Formula, Space group, Case, Theory, Remark, "Binding energy of interstitial C to the vacancy (positive if they attract, without zero-point energy) [eV]", "Binding energy of interstitial C to the vacancy (positive if they attract, with zero-point energy from r2SCAN) [eV]"
NiAl, No. 221, "C bound to the Ni vacancy, C coordinated by 1 Ni and 4 Al", r²SCAN+rVV10 on rescaled r²SCAN geometries, not checked against measurements, 0.48, 0.50